First-principles data

O-covered Mo(110) (0.50 ML, threefold sites, 2×1), surface Mo atom (bonded to 2 O and 10 Mo, and to O of the adsorbate; 1.1 Å below the adsorbate-free surface's top heavy atom) beside intact adsorbed acetic acid, coverage = 0.89/nm2 by PBEsol ΔSCF on r2SCAN+rVV10 geometries → BE(Mo 3d5/2) relative to the Fermi edge with single-line experimental calibration 228.36 eV, Mo 3d5/2 BE shift from the substrate signal 0.47 eV